Computed values

YSc2InN4 (I4/mmm), +2% uniaxial strain along [110] / DFT-PBEsol / calculated smallest direct gap 0.559 eV